We ran vdW-DF-cx on the (11-20) surface of Sc2Te3 (space group R-3) (10.6 Å film) and found that its E_vac − E_CBM is 4.8 eV.

We ran PBEsol on TaLiO2(11-20) surface (space group P63/mmc) (7.2 Å film) and found that its E_vac − E_CBM is 3.1 eV.

We ran HSEsol on Al3InN2P2(11-20) surface (space group P3m1) (7.0 Å film) and found that its E_vac − E_CBM is 3.8 eV.

We ran PBEsol on the (110) surface of CaZnTeO5 (space group C2/c) (10.1 Å film) and found that its E_vac − E_CBM is 4.2 eV.

We ran PBEsol+D3(BJ) on a two-dimensional crystal of o-SiP2 (space group Pnma) (1 layer) and found that its E_vac − E_CBM is 4.3 eV.

When a (100)-oriented film of Ca4GeS5 (about 9 Å thick (on the ordered crystal's own axes), with Pb for the outermost Ca) is calculated with TM, the E_vac − E_CBM is 2.6 eV.

We ran PBEsol on CdBe2Se3(010) surface (space group Fdd2) (17.4 Å film) and found that its E_vac − E_CBM is 3.4 eV.

We ran rVV10 on a two-dimensional crystal of PtSn2Se6 (space group P-31m) (1 layer) and found that its E_vac − E_CBM is 4.9 eV.

We ran r²SCAN+D4 on the (100) surface of LaBiO2Te (space group I4mm) (8.1 Å film) and found that its E_vac − E_CBM is 2.2 eV.

We ran sX-LDA on a sheet of Ge3AsP2 (space group C2/m) (2 layers) and found that its E_vac − E_CBM is 4.1 eV.

We ran HSE06 on GaInAg2Se2Te2(100) surface (space group C2) (15.6 Å film) and found that its E_vac − E_CBM is 4.9 eV.

We ran HSEsol on MoGe2O6(001) surface (space group C2/c) (10.6 Å film) (remark: doubtful: this k-mesh is coarse for a metal) and found that its E_vac − E_CBM is 4.7 eV.

We ran HLE17 on CoAgK2H6(11-20) surface (space group P-3m1) (8.4 Å film) and found that its E_vac − E_CBM is 2.9 eV.

We ran LDA on BaAs3(100) surface (space group P21/c) (12.9 Å film) and found that its E_vac − E_CBM is 2.6 eV.

When Y4N2Te3(010) surface (space group C2/m) (8.1 Å film) is calculated with HLE16, the E_vac − E_CBM is 3.6 eV.

We ran HISS+SOC on BiCuSF2(110) surface (space group Cmcm) (14.7 Å film) and found that its E_vac − E_CBM is 3.4 eV.

We ran r2SCAN on Nd2LiO3H(010) surface (space group Immm) (3.6 Å film) and found that its E_vac − E_CBM is 2.4 eV.

When Ga5PAs2Sb2(010) surface (space group Cm) (8.2 Å film) is calculated with r2SCAN, the E_vac − E_CBM is 3.9 eV.

We ran PBEsol on the (001) surface of Cs2HgF4 (space group I4/mmm) (21.4 Å film) and found that its E_vac − E_CBM is 3.0 eV.

When the (010) surface of Sr3As2 (space group Immm) (6.0 Å film) is calculated with r2SCAN, the E_vac − E_CBM is 2.3 eV.

When the (11-20) surface of Hg2Zn2S3Te (space group P3m1) (8.1 Å film) is calculated with HSE06, the E_vac − E_CBM is 4.0 eV.

When a sheet of ZrSSe (space group P2/m) (4 layers) is calculated with r²SCAN+D3(BJ), the E_vac − E_CBM is 5.4 eV.

We ran LDA on BiSrO2Br(010) surface (space group P21/m) (6.4 Å film) (remark: doubtful: the cell's symmetry or starting geometry may have kept it from a lower structure) and found that its E_vac − E_CBM is 2.4 eV.

We ran PBEsol on the (100) surface of Ga2BN2P (space group Imm2) (6.4 Å film) and found that its E_vac − E_CBM is 3.7 eV.

We ran HLE16 on a two-dimensional crystal of MoMgF6 (space group C2/m) (2 layers) and found that its E_vac − E_CBM is 9.0 eV.

We ran r²SCAN+D3(BJ) on a two-dimensional crystal of Zr4HfSe10 (space group C2/m) (2 layers) and found that its E_vac − E_CBM is 5.2 eV.

When VMnKF6(11-20) surface (space group P312) (8.2 Å film) is calculated with HISS, the E_vac − E_CBM is 3.0 eV.

We ran MS1 on SnGe4Si(100) surface (space group I-4m2) (4.1 Å film, hydrogen-capped) and found that its E_vac − E_CBM is 3.1 eV.

When the (001) surface of tolovkite (IrSbS) (space group P213) (15.1 Å film) is calculated with HISS, the E_vac − E_CBM is 4.3 eV.

We ran r2SCAN on FeCa3N3(001) surface (space group Cmcm) (9.9 Å film) and found that its E_vac − E_CBM is 2.9 eV.

When Sn4Pb2S3Se3(10-10) surface (space group P-3m1) (3.6 Å film) is calculated with r²SCAN+rVV10, the E_vac − E_CBM is 4.0 eV.

We ran HSE06 on a (001) film of TlCO2H (about 9 Å thick, with Se for the outermost O) and found that its E_vac − E_CBM is 3.3 eV.